Simulation summary

the reaction Mo(C6H6)2* → Mo(cyclo[CCHCHCHCHCH])(C6H6)* + H* on Mo(110) precovered with 1.7 C6H6 per nm² (lateral cell area: 1.75 nm²) was studied in optB88-vdW//rev-vdW-DF2 (remark: the same calculation in rev-vdW-DF2 missed its lab check on clean surfaces' barriers; any barrier to entering the layer is left out), where its apparent activation energy relative to the gas-phase reactant equals -0.66 eV. (CH3)3CNH2(ad) → CH3C(CH2)(CH3)NH2(ad) + H(ad) on EtCp/Ru(0001) (EtCp precoverage 1.9 × 10¹⁴ cm⁻²) (lateral cell area: 1.59 nm²) was studied in rev-vdW-DF2 (remark: this method missed its lab check on clean surfaces' barriers; any barrier to entering the layer is left out), where its apparent activation energy relative to the gas-phase reactant equals -0.37 eV. Within r2SCAN+rVV10//rev-vdW-DF2, Ir(CH2CHCH2)(CO)3* dissociation to Ir(CH2CCH2)(CO)3* + H* at the (111) surface of iridium (remark: the same calculation in rev-vdW-DF2 missed its lab check; the barrier may be far too high, as the path may not begin at the reactant's lowest pose; it probably has a faster way to split) is found to have an apparent activation energy relative to the gas-phase reactant of -4.17 eV. Within optB88-vdW//rev-vdW-DF2, the reaction Rh(CH2CHCH2)3* → Rh(CH2CHCH2)2* + CH2CHCH2* on Rh(111) precovered with 5.1 H per nm² (1.57 nm² cell) (remark: the same calculation in rev-vdW-DF2 missed its lab check on clean surfaces' barriers; any barrier to entering the layer is left out; only an estimate, as no saddle converged) is found to have an apparent activation energy relative to the gas-phase reactant of -1.00 eV. Within RPBE//rev-vdW-DF2, C2H4* → 2 CH2* on N/Ti-terminated TiN(100) is found to have an apparent activation energy relative to the gas-phase reactant of 2.85 eV.